First-principles data

* FrBiBr6 (R-3), +0.75% biaxial strain in the (11-20) plane: GGA-PBEsol V/N 35.6 Å^3/atom
* SnIrCa (P4/nmm), +1.5% biaxial strain parallel to (001): LDA D(E) averaged from about 0.2 eV below to about 0.2 eV above E_F 0.492 states/eV per atom
* SnZnZrAg (Pmmm): GGA-PBEsol V/N 18.5 Å^3/atom
* Be2Mg2Se3S (Cm): PET-MAD-S 1.6+D3(BJ) (machine-learned potential) V/N 20.2 Å^3/atom